First-principles data

In3N4Sc [P3m1] was studied in GGA-PBEsol, where its electron effective mass equals 0.11 electron masses. C7Si [P-43m] was studied in GW (G0W0 from PBE), where its calculated smallest direct gap equals 3.993 eV. Within GGA-PBE, HfO6Sr2Zr [Amm2] (at a pressure of 8 GPa) is found to have a volume of 13.7 Å³ per atom. Within GGA-PBEsol, a nanosheet of MoSe4Ta (biaxially strained in plane by +1.2%) is found to have a mean distance to the nearest neighbour of 2.549 Å, a height between the outermost atoms of 3.315 Å, a shortest distance from Ta to its first shell of neighbours of 2.570 Å and a longest distance from Ta to its first shell of neighbours of 2.582 Å. Within GGA-PBE, alpha-Ca2O4Si [P-3m1] (remark: doubtful: it includes the strain energy of another functional's geometry) is found to have an energy relative to the Pnma structure of 132.4 meV/atom. Within r²SCAN, AgAs2CrO7 [C2] is found to have a magnetic moment of 0.27 μB per atom. BaHfKNbO6 [F-43m] was studied in HSE06@PBE, where its calculated band gap equals 4.32 eV. Within MACE-MPA-0 (machine-learned potential), AlGa2O6Sc [R3] (remark: without LO-TO splitting) is found to have a highest zone-center phonon of 657 cm⁻¹. Sr2HfMnO6 [P4/mmm] (started as P4/mmm) was studied in GGA-PBEsol (remark: not the ground state), where its largest spin moment on one atom equals 2.654 μB. Within PBE+U, F11GdTi2 [Ibam] is found to have a lattice constant a of 7.467 Å, a lattice constant b of 9.729 Å and a lattice constant c of 10.52 Å. A sheet of Sn2S3Se was studied in HSE06@PBE (remark: doubtful), where its ionization energy equals 6.72 eV. CdS6Zn5 [P3m1] was studied in GGA-PBE, where its hole mass (harmonic mean over directions) equals 0.567 m_e. Within r²SCAN, GeO8Si2Sn [C2] (+1.6% uniaxial deformation along [100]) is found to have a calculated smallest direct gap of 4.109 eV. Mg2O6ScTa [Fm-3m] was studied in GGA-PBE, where its density equals 4.824 g/cm³, its mean distance to the nearest neighbour equals 2.144 Å, its lattice constant a equals 7.990 Å and its mean distance from the Mg site to its 12 nearest neighbours equals 2.825 Å. Within MACE-MPA-0+D3(BJ) (machine-learned potential), Al4TeSeS2 [P3m1] is found to have a formation energy of -0.63 eV per atom. ClNi2P [P-4m2] (+1.6% equibiaxial strain in (110)) was studied in GGA-PBE, where its energy relative to the unstrained cell equals 2.408 meV/atom and its mean in-plane stress, positive in tension equals 1.523 GPa.